Relaxed structures from a DFT study of an adlayer of CH3O on Al/Cu-terminated θ-CuAl2(101)

They can include metastable forms and reference structures, such as a clean host or a free molecule. Learned potentials proposed many of the starting structures, and made any amorphous part.

A slab (Al48C6Cu24H18O6), relaxed in rev-vdW-DF2 with the first 30 atoms held:
102
Lattice="12.0884 0 0 -3.0221 11.6434 0 0 0 25" pbc="T T F"
Al 3.979 2.763 6
Al 10.023 2.763 6
Al 0.957 6.644 6
Al 7.001 6.644 6
Al -2.065 10.525 6
Al 3.979 10.525 6
Cu 0 1.254 6.348
Cu 6.044 1.254 6.348
Cu 3.022 5.135 6.348
Cu 9.066 5.135 6.348
Cu 0 9.016 6.348
Cu 6.044 9.016 6.348
Al 0.957 3.626 6.696
Al 7.001 3.626 6.696
Al 3.979 7.507 6.696
Al 10.023 7.507 6.696
Al 0.957 11.388 6.696
Al 7.001 11.388 6.696
Al 2.065 1.235 7.896
Al 8.11 1.235 7.896
Al -0.957 5.116 7.896
Al 5.088 5.116 7.896
Al 2.065 8.997 7.896
Al 8.11 8.997 7.896
Cu 3.022 3.607 8.244
Cu 9.066 3.607 8.244
Cu 0 7.488 8.244
Cu 6.044 7.488 8.244
Cu 3.022 11.369 8.244
Cu 9.066 11.369 8.244
Al 5.053 2.089 8.586
Al 11.165 2.139 8.572
Al 8.085 5.944 8.603
Al 2.044 5.993 8.586
Al 5.019 9.814 8.594
Al -0.975 9.869 8.632
Al 7.002 3.554 9.728
Al 9.977 7.487 9.673
Al 0.986 11.37 9.692
Al 6.968 11.357 9.656
Al 0.993 3.598 9.799
Al 3.991 7.463 9.797
Cu 9.104 2.037 10.088
Cu -0.057 5.953 10.141
Cu 6.032 5.893 10.155
Cu 9.001 9.81 10.2
Cu 2.982 9.871 10.245
Cu 3.042 2.055 10.273
Al 7.126 0.517 10.416
Al 0.607 0.632 10.477
Al 4.055 4.347 10.453
Al 10.076 4.357 10.501
Al 7.013 8.218 10.497
Al 1.016 8.251 10.483
Al 2.11 5.88 11.506
Al 5.098 9.816 11.59
Cu 2.662 0.222 11.743
Al 8.066 5.82 11.693
Al -1.012 9.557 11.654
Cu 0.098 4.334 11.966
Cu 9.007 0.542 12.072
Cu 6.067 4.205 12.057
Cu 9.017 8.108 12.064
Cu 3.129 8.161 12.086
Al 11.018 1.972 12.209
Al -1.19 6.677 12.243
Al 7.692 10.502 12.246
Al 8.133 2.926 12.283
Al 1.729 10.7 12.296
Al 4.518 2.295 12.385
Al 4.733 6.312 12.356
Al 1.625 2.501 12.493
O 5.229 0.706 13.128
O 2.213 9.482 13.511
O 3.109 2.69 13.602
O -0.529 5.671 13.558
O 8.296 9.492 13.582
O 0.246 1.931 13.662
H 0.825 0.01 14.296
H 0.732 8.261 14.339
C 5.889 0.74 14.418
H 6.382 1.716 14.544
H 6.776 8.351 14.46
H 3.625 11.59 14.459
H 10.102 4.544 14.552
C 1.509 8.986 14.644
C 0.363 0.93 14.694
C 7.6 9.033 14.736
C 3.17 3.504 14.792
H 4.135 4.034 14.817
H 2.358 4.248 14.774
C -1.144 5.227 14.763
H 11.448 0.693 15.078
H 5.144 0.589 15.217
H 1.023 9.809 15.197
H -1.524 6.087 15.341
H 2.222 8.476 15.312
H 7.177 9.885 15.297
H -0.399 4.687 15.369
H 8.305 8.489 15.385
H 0.982 1.327 15.513
H 3.069 2.863 15.682

A slab (Al48C6Cu24H18O6), relaxed in rev-vdW-DF2 with the first 30 atoms held:
102
Lattice="12.0884 0 0 -3.0221 11.6434 0 0 0 25" pbc="T T F"
Al 3.979 2.763 6
Al 10.023 2.763 6
Al 0.957 6.644 6
Al 7.001 6.644 6
Al -2.065 10.525 6
Al 3.979 10.525 6
Cu 0 1.254 6.348
Cu 6.044 1.254 6.348
Cu 3.022 5.135 6.348
Cu 9.066 5.135 6.348
Cu 0 9.016 6.348
Cu 6.044 9.016 6.348
Al 0.957 3.626 6.696
Al 7.001 3.626 6.696
Al 3.979 7.507 6.696
Al 10.023 7.507 6.696
Al 0.957 11.388 6.696
Al 7.001 11.388 6.696
Al 2.065 1.235 7.896
Al 8.11 1.235 7.896
Al -0.957 5.116 7.896
Al 5.088 5.116 7.896
Al 2.065 8.997 7.896
Al 8.11 8.997 7.896
Cu 3.022 3.607 8.244
Cu 9.066 3.607 8.244
Cu 0 7.488 8.244
Cu 6.044 7.488 8.244
Cu 3.022 11.369 8.244
Cu 9.066 11.369 8.244
Al 5.057 2.099 8.559
Al 11.109 2.096 8.561
Al 2.057 5.979 8.612
Al 8.064 5.971 8.586
Al -0.997 9.844 8.645
Al 5.076 9.868 8.649
Al 0.945 3.619 9.694
Al 6.989 3.591 9.724
Al 3.948 7.526 9.731
Al 0.969 11.383 9.721
Al 9.997 7.464 9.766
Al 7.02 11.376 9.79
Cu -0.049 5.922 10.138
Cu 3.074 2.079 10.227
Cu 9.086 2.057 10.163
Cu 5.969 5.925 10.182
Cu 9.003 9.845 10.247
Cu 2.971 9.897 10.254
Al 0.744 0.702 10.38
Al 6.855 0.687 10.39
Al 3.962 4.434 10.478
Al 10.072 4.355 10.501
Al 7.008 8.236 10.512
Al 0.983 8.252 10.472
Al 8.099 5.821 11.536
Al -0.996 9.627 11.633
Al 1.992 5.882 11.674
Al 5.071 9.7 11.664
Cu 2.654 0.318 11.814
Cu 8.748 0.402 11.938
Al 11.086 2.061 11.928
Cu 6.072 4.225 12.036
Cu 0.004 4.33 12.063
Cu 9.058 8.114 12.096
Cu 2.991 8.192 12.072
Al 4.675 2.192 12.307
Al 7.871 2.699 12.312
Al 1.897 2.909 12.265
Al 4.759 6.617 12.288
Al 1.674 10.653 12.334
Al -1.332 6.396 12.367
Al 7.81 10.7 12.36
O 5.179 0.61 13.224
O 11.214 0.683 13.252
O 3.278 2.748 13.509
O 5.37 5.623 13.62
O 2.117 9.436 13.562
O 8.258 9.478 13.576
H 0.513 8.278 14.247
H 6.557 8.644 14.459
C 5.705 0.63 14.569
C 11.702 0.828 14.597
H 7.13 6.127 14.621
C 1.36 8.879 14.628
H 6.316 1.537 14.703
H 0.183 1.768 14.674
H 3.009 4.422 14.732
C 7.533 9.085 14.733
H 3.315 11.388 14.722
C 3.368 3.383 14.798
C 6.091 5.809 14.822
H -2.753 11.623 14.84
H 4.416 3.391 15.126
H 2.014 8.223 15.225
H 4.874 0.627 15.294
H 10.853 0.865 15.298
H 8.12 8.335 15.287
H 0.958 9.675 15.279
H 6.132 4.856 15.375
H 7.346 9.95 15.392
H 2.758 2.822 15.523
H 5.602 6.567 15.46

A slab (Al48C8Cu24H24O8), relaxed in rev-vdW-DF2 with the first 30 atoms held:
112
Lattice="12.0884 0 0 -3.0221 11.6434 0 0 0 25" pbc="T T F"
Al 3.979 2.763 6
Al 10.023 2.763 6
Al 0.957 6.644 6
Al 7.001 6.644 6
Al -2.065 10.525 6
Al 3.979 10.525 6
Cu 0 1.254 6.348
Cu 6.044 1.254 6.348
Cu 3.022 5.135 6.348
Cu 9.066 5.135 6.348
Cu 0 9.016 6.348
Cu 6.044 9.016 6.348
Al 0.957 3.626 6.696
Al 7.001 3.626 6.696
Al 3.979 7.507 6.696
Al 10.023 7.507 6.696
Al 0.957 11.388 6.696
Al 7.001 11.388 6.696
Al 2.065 1.235 7.896
Al 8.11 1.235 7.896
Al -0.957 5.116 7.896
Al 5.088 5.116 7.896
Al 2.065 8.997 7.896
Al 8.11 8.997 7.896
Cu 3.022 3.607 8.244
Cu 9.066 3.607 8.244
Cu 0 7.488 8.244
Cu 6.044 7.488 8.244
Cu 3.022 11.369 8.244
Cu 9.066 11.369 8.244
Al 5.04 2.084 8.566
Al 11.127 2.131 8.569
Al 8.069 5.945 8.6
Al 2.054 5.99 8.598
Al 5.012 9.808 8.575
Al -0.985 9.861 8.629
Al 6.988 3.561 9.644
Al 6.959 11.361 9.608
Al 9.977 7.473 9.674
Al 0.966 11.384 9.674
Al 0.986 3.589 9.775
Al 3.976 7.499 9.768
Cu -0.033 5.934 10.134
Cu 9.095 2.089 10.203
Cu 6.017 5.901 10.217
Cu 8.993 9.817 10.195
Cu 2.954 9.893 10.226
Cu 3.024 2.069 10.252
Al 7.134 0.498 10.39
Al 0.519 0.664 10.523
Al 4.054 4.354 10.484
Al 10.1 4.387 10.471
Al 7.018 8.21 10.492
Al 0.989 8.263 10.458
Al 2.137 5.917 11.516
Al -1.02 9.595 11.632
Al 5.071 9.743 11.583
Cu 2.631 0.252 11.715
Al 8.092 5.851 11.662
Cu 9.066 0.401 11.922
Cu 6.097 4.101 11.968
Cu 0.131 4.328 11.972
Cu 9.056 8.104 12.04
Cu 3.048 8.208 12.031
Al -1.058 6.779 12.21
Al 8.278 3.162 12.308
Al 4.825 6.522 12.34
Al 7.712 10.425 12.268
Al 1.682 10.689 12.276
Al 4.497 2.262 12.365
Al 10.957 2.041 12.482
Al 1.594 2.47 12.534
O 5.242 0.684 13.086
O 2.146 9.493 13.518
O 3.115 2.684 13.596
O 9.606 2.828 13.608
O -0.412 5.818 13.557
O 8.359 9.447 13.602
O 0.287 1.862 13.784
O 5.29 6.377 14.021
H 6.903 0.056 14.184
C 6.026 0.712 14.301
H -2.05 11.575 14.252
H 0.838 8.105 14.361
H 6.365 1.745 14.479
H 4.171 4.143 14.648
H 7.148 8.057 14.577
C 1.404 9.014 14.632
C 0.499 0.802 14.738
C 3.235 3.568 14.732
H 2.385 4.27 14.741
H 10.079 5.383 14.841
C 7.74 8.963 14.789
C -0.93 5.61 14.863
C 9.398 2.567 15.003
H 4.522 8.075 14.982
H 0.687 9.776 14.989
H 5.412 0.367 15.148
C 4.659 6.986 15.128
H 11.622 0.49 15.166
H 9.104 1.513 15.154
H 7.073 9.731 15.223
H -0.398 4.765 15.33
H 3.658 6.551 15.323
H 8.602 3.226 15.384
H 1.153 1.171 15.544
H -0.774 6.511 15.485
H 8.523 8.715 15.526
H 2.097 8.764 15.453
H 10.328 2.767 15.552
H 3.235 2.975 15.66
H 5.278 6.835 16.03

A slab (Al48C8Cu24H24O8), relaxed in rev-vdW-DF2 with the first 30 atoms held:
112
Lattice="12.0884 0 0 -3.0221 11.6434 0 0 0 25" pbc="T T F"
Al 3.979 2.763 6
Al 10.023 2.763 6
Al 0.957 6.644 6
Al 7.001 6.644 6
Al -2.065 10.525 6
Al 3.979 10.525 6
Cu 0 1.254 6.348
Cu 6.044 1.254 6.348
Cu 3.022 5.135 6.348
Cu 9.066 5.135 6.348
Cu 0 9.016 6.348
Cu 6.044 9.016 6.348
Al 0.957 3.626 6.696
Al 7.001 3.626 6.696
Al 3.979 7.507 6.696
Al 10.023 7.507 6.696
Al 0.957 11.388 6.696
Al 7.001 11.388 6.696
Al 2.065 1.235 7.896
Al 8.11 1.235 7.896
Al -0.957 5.116 7.896
Al 5.088 5.116 7.896
Al 2.065 8.997 7.896
Al 8.11 8.997 7.896
Cu 3.022 3.607 8.244
Cu 9.066 3.607 8.244
Cu 0 7.488 8.244
Cu 6.044 7.488 8.244
Cu 3.022 11.369 8.244
Cu 9.066 11.369 8.244
Al 5.039 2.094 8.533
Al 11.083 2.094 8.533
Al 2.047 5.991 8.619
Al 8.091 5.991 8.619
Al -0.996 9.85 8.639
Al 5.048 9.85 8.639
Al 0.957 3.609 9.64
Al 7.002 3.609 9.642
Al 0.956 11.386 9.72
Al 6.999 11.385 9.72
Al 3.951 7.521 9.767
Al 9.995 7.521 9.768
Cu 3.08 2.08 10.241
Cu 9.123 2.08 10.242
Cu -0.075 5.927 10.194
Cu 5.97 5.927 10.194
Cu 2.95 9.911 10.247
Cu 8.995 9.912 10.247
Al 0.709 0.772 10.373
Al 6.754 0.77 10.373
Al 3.954 4.425 10.485
Al 9.998 4.425 10.484
Al 0.966 8.257 10.469
Al 7.01 8.258 10.469
Al 1.999 5.855 11.644
Al 8.043 5.855 11.644
Al -1.001 9.63 11.633
Al 5.043 9.631 11.634
Cu 2.613 0.321 11.809
Cu 8.658 0.322 11.811
Cu -0.005 4.204 11.927
Cu 6.04 4.204 11.928
Cu 2.977 8.169 12.031
Cu 9.02 8.17 12.031
Al 1.851 2.821 12.305
Al 7.892 2.818 12.308
Al 1.676 10.687 12.326
Al 7.72 10.69 12.327
Al 4.639 2.241 12.369
Al 10.683 2.242 12.371
Al -1.255 6.542 12.362
Al 4.794 6.547 12.362
O 5.164 0.645 13.236
O 11.211 0.647 13.237
O 2.15 9.459 13.528
O 8.194 9.461 13.529
O 3.239 2.776 13.554
O 9.283 2.777 13.554
O -0.805 6.407 14.049
O 5.249 6.41 14.047
C 5.802 0.656 14.531
C 11.884 0.655 14.514
H 1.053 8 14.527
H 7.119 7.996 14.541
H -2.418 11.552 14.507
H 3.52 11.489 14.58
H 6.313 1.624 14.674
H 0.227 1.654 14.69
C 3.376 3.585 14.743
C 9.419 3.577 14.75
H 4.285 4.201 14.665
H 10.319 4.205 14.669
C 1.46 9.01 14.692
C 7.505 9.016 14.695
H 2.499 4.246 14.834
H 8.534 4.225 14.854
H 0.622 9.687 14.94
H 6.652 9.68 14.927
H -1.631 8.107 14.957
H 4.43 8.106 14.969
C -1.438 7.033 15.146
C 4.616 7.029 15.148
H 11.165 0.419 15.315
H 5.045 0.522 15.32
H 3.64 6.56 15.379
H 9.678 6.56 15.385
H 2.158 8.985 15.547
H 3.433 2.927 15.624
H 9.492 2.911 15.624
H 8.198 9.017 15.555
H 5.26 6.935 16.04
H -0.791 6.951 16.037

A slab (Al48C8Cu24H24O8), relaxed in rev-vdW-DF2 with the first 30 atoms held:
112
Lattice="12.0884 0 0 -3.0221 11.6434 0 0 0 25" pbc="T T F"
Al 3.979 2.763 6
Al 10.023 2.763 6
Al 0.957 6.644 6
Al 7.001 6.644 6
Al -2.065 10.525 6
Al 3.979 10.525 6
Cu 0 1.254 6.348
Cu 6.044 1.254 6.348
Cu 3.022 5.135 6.348
Cu 9.066 5.135 6.348
Cu 0 9.016 6.348
Cu 6.044 9.016 6.348
Al 0.957 3.626 6.696
Al 7.001 3.626 6.696
Al 3.979 7.507 6.696
Al 10.023 7.507 6.696
Al 0.957 11.388 6.696
Al 7.001 11.388 6.696
Al 2.065 1.235 7.896
Al 8.11 1.235 7.896
Al -0.957 5.116 7.896
Al 5.088 5.116 7.896
Al 2.065 8.997 7.896
Al 8.11 8.997 7.896
Cu 3.022 3.607 8.244
Cu 9.066 3.607 8.244
Cu 0 7.488 8.244
Cu 6.044 7.488 8.244
Cu 3.022 11.369 8.244
Cu 9.066 11.369 8.244
Al 11.099 2.111 8.546
Al 5.049 2.095 8.562
Al 2.031 5.977 8.598
Al 8.068 5.964 8.591
Al -0.993 9.858 8.647
Al 5.057 9.852 8.645
Al 0.951 3.629 9.693
Al 6.968 3.605 9.681
Al 3.936 7.507 9.72
Al 9.963 7.497 9.7
Al 0.97 11.379 9.699
Al 7.014 11.377 9.718
Cu 3.043 2.075 10.219
Cu 9.105 2.075 10.223
Cu -0.057 5.924 10.174
Cu 5.986 5.915 10.184
Cu 2.967 9.898 10.26
Cu 8.998 9.881 10.259
Al 6.845 0.727 10.359
Al 0.633 0.782 10.403
Al 4.031 4.39 10.491
Al 10.098 4.37 10.485
Al 7 8.246 10.487
Al 0.974 8.257 10.481
Al 2.096 5.892 11.56
Al 8.131 5.868 11.556
Al -1.023 9.602 11.678
Al 5.045 9.637 11.693
Cu 2.61 0.281 11.752
Cu 8.739 0.31 11.811
Cu 6.081 4.218 12.074
Cu 0.057 4.307 12.085
Cu 2.982 8.189 12.083
Cu 8.995 8.151 12.074
Al -1.104 6.821 12.23
Al 10.9 2.122 12.322
Al 4.604 2.25 12.334
Al 1.781 2.728 12.275
Al 8.133 3.055 12.278
Al 4.905 6.767 12.287
Al 1.653 10.687 12.316
Al 7.761 10.691 12.377
O 5.206 0.662 13.162
O 11.279 0.576 13.381
O 3.168 2.688 13.529
O 9.491 2.726 13.519
O 5.427 5.728 13.62
O -0.509 5.874 13.607
O 8.171 9.432 13.578
O 2.11 9.489 13.557
H 1.049 0.036 14.184
H 3.815 11.637 14.28
C 5.98 0.679 14.38
H 0.601 8.294 14.368
H 6.478 8.537 14.407
C 0.112 0.535 14.487
H 3.613 4.469 14.527
H 6.353 1.702 14.551
C 3.221 3.464 14.742
C 1.401 8.99 14.68
C 7.427 9.019 14.707
H 0.345 1.564 14.806
H 9.943 5.322 14.791
H 7.121 6.011 14.796
C 9.362 2.473 14.923
C -1.106 5.689 14.879
C 6.042 5.788 14.887
H 9.194 1.398 15.103
H 5.349 0.366 15.227
H 2.205 3.548 15.159
H 8.513 3.049 15.324
H 8.023 8.299 15.293
H 2.101 8.443 15.334
H 0.942 9.815 15.255
H 8.724 11.628 15.325
H 10.281 2.788 15.439
H 5.937 4.811 15.391
H -0.517 4.951 15.45
H -1.12 6.638 15.445
H 7.176 9.882 15.353
H 3.871 2.954 15.47
H 5.573 6.562 15.521

A slab (Al48C8Cu24H24O8), relaxed in rev-vdW-DF2 with the first 30 atoms held:
112
Lattice="12.0884 0 0 -3.0221 11.6434 0 0 0 25" pbc="T T F"
Al 3.979 2.763 6
Al 10.023 2.763 6
Al 0.957 6.644 6
Al 7.001 6.644 6
Al -2.065 10.525 6
Al 3.979 10.525 6
Cu 0 1.254 6.348
Cu 6.044 1.254 6.348
Cu 3.022 5.135 6.348
Cu 9.066 5.135 6.348
Cu 0 9.016 6.348
Cu 6.044 9.016 6.348
Al 0.957 3.626 6.696
Al 7.001 3.626 6.696
Al 3.979 7.507 6.696
Al 10.023 7.507 6.696
Al 0.957 11.388 6.696
Al 7.001 11.388 6.696
Al 2.065 1.235 7.896
Al 8.11 1.235 7.896
Al -0.957 5.116 7.896
Al 5.088 5.116 7.896
Al 2.065 8.997 7.896
Al 8.11 8.997 7.896
Cu 3.022 3.607 8.244
Cu 9.066 3.607 8.244
Cu 0 7.488 8.244
Cu 6.044 7.488 8.244
Cu 3.022 11.369 8.244
Cu 9.066 11.369 8.244
Al 5.056 2.105 8.553
Al 11.1 2.105 8.553
Al 2.027 5.974 8.595
Al 8.071 5.974 8.596
Al -0.991 9.854 8.649
Al 5.053 9.855 8.649
Al 0.942 3.624 9.692
Al 6.986 3.624 9.692
Al 3.927 7.51 9.713
Al 9.971 7.51 9.713
Al 0.965 11.38 9.712
Al 7.009 11.38 9.711
Cu 3.067 2.074 10.229
Cu 9.11 2.074 10.229
Cu -0.071 5.926 10.176
Cu 5.973 5.926 10.176
Cu 2.957 9.889 10.264
Cu 9.001 9.889 10.264
Al 0.711 0.761 10.367
Al 6.753 0.762 10.367
Al 4.024 4.396 10.481
Al 10.068 4.396 10.482
Al 0.951 8.253 10.49
Al 6.995 8.253 10.49
Al 2.071 5.87 11.55
Al 8.116 5.87 11.55
Al -1.022 9.606 11.703
Al 5.022 9.605 11.703
Cu 2.615 0.298 11.792
Cu 8.658 0.297 11.791
Cu 0.037 4.263 12.066
Cu 6.082 4.264 12.066
Cu 2.941 8.169 12.09
Cu 8.986 8.169 12.09
Al 4.674 2.233 12.329
Al 10.715 2.235 12.329
Al 1.85 2.788 12.289
Al 7.892 2.785 12.289
Al -1.177 6.753 12.277
Al 4.865 6.752 12.277
Al 1.67 10.708 12.329
Al 7.714 10.708 12.328
O 5.187 0.653 13.239
O 11.231 0.654 13.237
O 3.254 2.737 13.525
O 9.295 2.737 13.525
O -0.644 5.714 13.61
O 5.399 5.712 13.61
O 2.109 9.499 13.567
O 8.154 9.5 13.567
H 0.424 8.632 14.445
H 6.47 8.633 14.445
C -0.161 0.669 14.496
C 5.883 0.666 14.498
H -2.499 11.453 14.548
H 0.423 1.602 14.575
H 6.472 1.597 14.576
H 3.373 4.544 14.571
H 9.43 4.546 14.566
H 3.542 11.448 14.552
C 1.386 9.105 14.718
C 7.431 9.106 14.719
C 3.323 3.462 14.766
C 9.364 3.465 14.764
H 1.05 6.113 14.755
H 7.093 6.114 14.755
C -0.013 5.832 14.866
C 6.029 5.833 14.866
H 5.157 0.624 15.327
H 11.202 0.622 15.325
H 10.255 3.146 15.324
H 4.223 3.152 15.317
H 1.986 8.381 15.294
H 8.032 8.382 15.294
H 2.432 3.23 15.371
H 8.465 3.248 15.362
H -0.058 4.862 15.39
H 5.985 4.863 15.392
H 1.166 9.976 15.364
H 7.21 9.977 15.364
H -0.517 6.592 15.491
H 5.526 6.594 15.49

A slab (Al48C10Cu24H30O10), relaxed in rev-vdW-DF2 with the first 30 atoms held:
122
Lattice="12.0884 0 0 -3.0221 11.6434 0 0 0 25" pbc="T T F"
Al 3.979 2.763 6
Al 10.023 2.763 6
Al 0.957 6.644 6
Al 7.001 6.644 6
Al -2.065 10.525 6
Al 3.979 10.525 6
Cu 0 1.254 6.348
Cu 6.044 1.254 6.348
Cu 3.022 5.135 6.348
Cu 9.066 5.135 6.348
Cu 0 9.016 6.348
Cu 6.044 9.016 6.348
Al 0.957 3.626 6.696
Al 7.001 3.626 6.696
Al 3.979 7.507 6.696
Al 10.023 7.507 6.696
Al 0.957 11.388 6.696
Al 7.001 11.388 6.696
Al 2.065 1.235 7.896
Al 8.11 1.235 7.896
Al -0.957 5.116 7.896
Al 5.088 5.116 7.896
Al 2.065 8.997 7.896
Al 8.11 8.997 7.896
Cu 3.022 3.607 8.244
Cu 9.066 3.607 8.244
Cu 0 7.488 8.244
Cu 6.044 7.488 8.244
Cu 3.022 11.369 8.244
Cu 9.066 11.369 8.244
Al 5.021 2.096 8.542
Al 11.064 2.094 8.543
Al -0.997 9.866 8.615
Al 5.047 9.866 8.615
Al 2.059 6.013 8.655
Al 8.103 6.014 8.655
Al 0.908 3.637 9.64
Al 6.955 3.638 9.643
Al 0.981 11.376 9.699
Al 7.025 11.376 9.698
Al 3.976 7.569 9.838
Al 10.021 7.571 9.838
Cu 3.022 2.035 10.231
Cu 9.063 2.035 10.23
Cu -0.114 5.956 10.237
Cu 5.929 5.957 10.238
Cu 3.034 9.939 10.345
Cu 9.078 9.941 10.344
Al 0.697 0.816 10.355
Al 6.731 0.817 10.359
Al 0.853 8.364 10.395
Al 6.898 8.365 10.395
Al 3.956 4.383 10.464
Al 9.999 4.385 10.463
Al 1.997 5.814 11.608
Al 8.042 5.815 11.608
Cu 2.591 0.212 11.787
Cu 8.63 0.212 11.785
Al -0.979 9.523 11.93
Al 5.065 9.521 11.93
Cu -0.043 4.235 12.022
Cu 6.004 4.238 12.024
Cu 2.674 8.122 12.017
Cu 8.718 8.124 12.017
Al 1.859 2.887 12.236
Al 7.88 2.858 12.239
Al 4.64 2.208 12.287
Al 10.668 2.219 12.289
Al 1.716 10.754 12.345
Al 7.758 10.758 12.34
Al -1.364 6.585 12.411
Al 4.681 6.584 12.412
O 5.198 0.699 13.27
O 11.244 0.708 13.256
O -0.954 8.214 13.341
O 5.092 8.212 13.342
O 3.216 2.683 13.488
O 9.244 2.681 13.491
O 2.173 9.563 13.6
O 8.217 9.572 13.599
O -0.995 5.4 13.7
O 5.05 5.397 13.7
H 0.833 0.073 14.319
H 6.875 0.06 14.333
C -0.008 0.778 14.419
C 6.034 0.765 14.434
H 0.402 1.799 14.509
H 6.445 1.786 14.526
H 0.693 6.157 14.694
H 6.735 6.158 14.695
C -1.436 8.383 14.688
C 4.612 8.381 14.689
C 3.265 3.138 14.846
C 9.293 3.155 14.843
C -0.162 5.467 14.839
C 5.882 5.467 14.84
H 3.693 7.794 14.842
H 9.732 7.798 14.839
H 2.925 4.183 14.907
H 8.973 4.208 14.886
H -1.656 9.444 14.866
C 1.615 9.434 14.893
H 4.389 9.442 14.866
C 7.659 9.447 14.893
H 0.259 4.467 15.046
H 6.304 4.467 15.047
H 0.698 10.041 14.998
H 6.74 10.051 14.995
H 1.363 8.38 15.093
H 7.41 8.393 15.096
H 4.299 3.085 15.214
H 10.323 3.087 15.219
H 5.444 0.53 15.335
H 11.491 0.544 15.321
H -0.674 8.044 15.4
H 5.376 8.046 15.401
H 2.626 2.495 15.474
H 8.637 2.534 15.475
H -0.737 5.792 15.726
H 5.305 5.79 15.726
H 2.333 9.767 15.666
H 8.377 9.784 15.664

A slab (Al48C10Cu24H30O10), relaxed in rev-vdW-DF2 with the first 30 atoms held:
122
Lattice="12.0884 0 0 -3.0221 11.6434 0 0 0 25" pbc="T T F"
Al 3.979 2.763 6
Al 10.023 2.763 6
Al 0.957 6.644 6
Al 7.001 6.644 6
Al -2.065 10.525 6
Al 3.979 10.525 6
Cu 0 1.254 6.348
Cu 6.044 1.254 6.348
Cu 3.022 5.135 6.348
Cu 9.066 5.135 6.348
Cu 0 9.016 6.348
Cu 6.044 9.016 6.348
Al 0.957 3.626 6.696
Al 7.001 3.626 6.696
Al 3.979 7.507 6.696
Al 10.023 7.507 6.696
Al 0.957 11.388 6.696
Al 7.001 11.388 6.696
Al 2.065 1.235 7.896
Al 8.11 1.235 7.896
Al -0.957 5.116 7.896
Al 5.088 5.116 7.896
Al 2.065 8.997 7.896
Al 8.11 8.997 7.896
Cu 3.022 3.607 8.244
Cu 9.066 3.607 8.244
Cu 0 7.488 8.244
Cu 6.044 7.488 8.244
Cu 3.022 11.369 8.244
Cu 9.066 11.369 8.244
Al 5.024 2.102 8.542
Al 11.06 2.089 8.545
Al -0.994 9.865 8.614
Al 5.047 9.868 8.615
Al 2.059 6.013 8.652
Al 8.103 6.014 8.658
Al 0.899 3.63 9.632
Al 6.965 3.641 9.656
Al 0.985 11.376 9.703
Al 7.023 11.378 9.693
Al 3.974 7.565 9.837
Al 10.023 7.574 9.838
Cu 3.026 2.036 10.236
Cu 9.05 2.037 10.227
Cu -0.111 5.955 10.234
Cu 5.93 5.96 10.241
Al 0.738 0.807 10.345
Cu 3.033 9.931 10.345
Cu 9.083 9.948 10.343
Al 6.694 0.815 10.375
Al 0.857 8.358 10.396
Al 6.9 8.371 10.393
Al 3.965 4.38 10.462
Al 9.998 4.388 10.463
Al 1.996 5.823 11.607
Al 8.05 5.821 11.606
Cu 2.618 0.208 11.793
Cu 8.619 0.207 11.776
Al -0.974 9.526 11.93
Al 5.066 9.516 11.933
Cu -0.046 4.222 12.016
Cu 6.016 4.252 12.029
Cu 2.684 8.116 12.018
Cu 8.72 8.135 12.016
Al 7.812 2.771 12.248
Al 1.957 3.015 12.226
Al 4.704 2.163 12.279
Al 10.617 2.251 12.292
Al 7.757 10.774 12.326
Al -1.362 6.585 12.409
Al 4.689 6.586 12.418
Al 1.731 10.739 12.364
O 11.261 0.741 13.207
O 5.193 0.663 13.326
O -0.96 8.215 13.34
O 5.109 8.21 13.347
O 3.283 2.693 13.476
O 9.193 2.666 13.5
O 2.182 9.529 13.605
O 8.22 9.603 13.596
O -1.003 5.403 13.702
O 5.059 5.392 13.702
H 0.883 0.127 14.229
H 6.872 0.023 14.387
C 0.035 0.82 14.353
H 0.43 1.847 14.436
C 6.026 0.723 14.491
H 6.433 1.744 14.596
H 0.687 6.137 14.707
H 6.74 6.171 14.69
C -1.446 8.385 14.685
C 4.632 8.379 14.695
C 9.241 3.185 14.836
H 9 4.259 14.833
C -0.177 5.457 14.845
C 5.895 5.471 14.839
H 9.715 7.81 14.83
C 3.332 3.063 14.858
H 3.721 7.781 14.854
H -1.655 9.447 14.866
C 1.617 9.383 14.894
H 4.397 9.437 14.869
C 7.666 9.494 14.893
H 2.872 4.054 14.999
H 6.328 4.476 15.046
H 0.705 9.996 15.004
H 6.741 10.091 14.988
H 0.229 4.451 15.052
H 1.354 8.328 15.073
H 7.427 8.441 15.114
H 4.378 3.116 15.189
H 10.254 3.053 15.244
H 11.557 0.571 15.266
H 5.436 0.476 15.389
H -0.691 8.034 15.4
H 5.402 8.055 15.405
H 2.797 2.311 15.463
H 8.525 2.636 15.469
H -0.753 5.787 15.73
H 5.317 5.79 15.726
H 2.335 9.695 15.674
H 8.383 9.849 15.657
